Task: estimate the DFT (r2SCAN) result for BiO4Te in No. 1.
Answer: lattice constant a 5.607 Å, lattice constant b 7.007 Å and lattice constant c 9.989 Å

Q: What does mBEEF give for vanadium-site niobium in VCo3 intermetallic in No. 221 (1 out of 8)?
A: The substitution energy is 0.19 eV.

Q: What does DFT-PBEsol give for a neutral Ga vacancy (next to 1 Ga, 2 Ir and 2 Rh) in La2IrRh3Ga4 in P-4m2 (30-atom cell, from the pure elements) (remark: doubtful)?
A: The formation energy is 2.49 eV.

Q: What does OFR2 give for ruthenium-site gold in pyrite-type ruthenium dioxide (1 out of 16) (remark: doubtful: it includes the strain energy of another functional's geometry)?
A: The substitution energy is 3.45 eV.

Q: What does mBEEF give for NaBa3RuO6 in R-3c (remark: not the ground state)?
A: The largest spin moment on one atom is 2.027 μB.

Task: estimate the r2SCAN+rVV10 result for chlorine-site bromine in a sheet of Cl2CoO8 (1 out of 6).
Answer: net spin moment of the cell 9 μB and largest spin moment on one atom 2.644 μB

Q: What does BEEF-vdW give for the (11-20) facet of ScZrCu4Ga2 intermetallic in No. 187 (film thickness 4.2 Å)?
A: The density of states within about 0.2 eV of the Fermi level is 0.658 states/eV per atom.

Q: What does DFT (r2SCAN) give for a neutral scandium antisite on the sodium site (site 2 of 2) in sodium lithium scandium chloride (Na2LiScCl6) in No. 146 (40-atom simulation cell)?
A: The mean outward shift of the defect site's first shell of neighbours is -0.175 Å and the largest shift of a host atom is 0.316 Å.